Calculated properties

C5H5Cl3Ti [P21/m] / LDA (remark: doubtful) / mean electron effective mass: 3.95 electron masses
SnGa2Cu2 [P-3m1] / SG4 / volume: 17.1 Å³ per atom
MoTaN2 [P-6m2] / PBEsol / density of states within about 0.2 eV of the Fermi level: 0.445 states/eV per atom / mean Fermi velocity: 4.905 10⁵ m/s / shear modulus (Hill average): 200.1 GPa / Young's modulus (Hill average): 507.5 GPa / elastic constant C11: 638.8 GPa / elastic constant C12: 190.1 GPa
In2CN2O2 [P63/mmc] / PBEsol / shear modulus (Hill average): 19.47 GPa / Young's modulus (Hill average): 55.83 GPa / elastic constant C11: 166.6 GPa / elastic constant C12: 134.0 GPa / elastic constant C13: 111.6 GPa
NbYSe4 [C2/c], +2.25% biaxial strain parallel to (100) / PBEsol / volume: 24.5 Å³ per atom
GaCo4 [I4/m], -3.6% biaxial strain parallel to (001) / PBEsol / strain normal to the (001) plane: 4.516 %
GaAg5Mn2 [Pbam] / r²SCAN (remark: not the ground state) / formation energy: 0.03 eV per atom
strontium chromate(VI) [Pnma] / r²SCAN / density: 4.006 g/cm³ / mean distance to the nearest neighbour: 1.791 Å / lattice constant a: 8.574 Å / lattice constant b: 5.547 Å / lattice constant c: 7.099 Å / mean distance from the Sr site to its 12 nearest neighbours: 2.882 Å [experiment: SrCrO4 (monoclinic, P21/c): density 3.895 g/cm³ (288 K)]
Cu2NdGeP [I4mm] / PBEsol / density of states within about 0.2 eV of the Fermi level: 1.268 states/eV per atom / spin polarisation near the Fermi level: 84.85 % / largest spin moment on one atom: 3.264 μB
MoV3C4 [P4/mmm], same cell size and shape as V3CrC4 / r²SCAN / mean distance to the nearest neighbour: 2.020 Å / mean distance from the Mo site to its 6 nearest neighbours: 2.080 Å
vanadium(IV) oxide(R), sheared by +2.25% between the [110] and [001] axes / MS-B86bl / density of states within about 0.2 eV of the Fermi level: 0.437 states/eV per atom / spin polarisation near the Fermi level: 100 % / largest spin moment on one atom: 1.125 μB
B1 indium monophosphide, external pressure of 1 GPa / r²SCAN / lattice constant a: 5.475 Å / density: 5.901 g/cm³ / mean distance to the nearest neighbour: 2.737 Å / mean distance from the P site to its 6 nearest neighbours: 2.737 Å [experiment: InP (F-43m) at ambient pressure: density 4.79 g/cm³ (300 K)]
YLi3As2 [P-3m1] / SevenNet-l3i5 (machine-learned potential) / volume: 17.7 Å³ per atom
LuLiO2 [I41/amd], +0.75% biaxial strain parallel to (110) / TASK / hole mass (harmonic mean over directions): 1.134 m_e
Zn4SnSeTe4 [I4/mmm] / r²SCAN / density of states within about 0.2 eV of the Fermi level: 0.266 states/eV per atom
Ca6Mg2CN [P4/mmm], at 0.5 GPa / HSE06 / volume: 26.1 Å³ per atom
Al4RhLaSi2 [P4/mmm] / PET-MAD-S 1.6 (machine-learned potential) / bulk modulus: 96 GPa
TaCu6Al5 [Cmmm], +2.4% biaxial strain in the (001) plane, other dimensions held / optB86b-vdW / calculated band gap: 0.00 eV
Hf3SSe5 [P31m] / rev-vdW-DF2 / hole mass (harmonic mean over directions): 0.304 m_e / shear modulus (Hill average): 24.94 GPa / Young's modulus (Hill average): 60.30 GPa / elastic constant C11: 120.9 GPa / elastic constant C12: 23.69 GPa
BiAu2BaSb [P21/m] / r²SCAN / lattice constant a: 4.940 Å / lattice constant b: 4.884 Å / lattice constant c: 11.50 Å / density: 10.32 g/cm³ / mean distance to the nearest neighbour: 2.914 Å / β of the conventional cell: 90.95 °
ZrSc2SrO6 [P4/mmm] / HSE06 / calculated smallest direct gap: 2.742 eV
ScTe2 [Immm] / PBEsol / formation energy: -1.03 eV per atom
ordered Sc3Cu2Al0.5In0.5 [Cmmm] / r²SCAN / density of states within about 0.4 eV of the Fermi level: 0.687 states/eV per atom / energy relative to the I4/mmm order: -1.436 meV/atom
VCu3 [P63/mmc] / HSE06 (remark: not the ground state) / bulk modulus: 114 GPa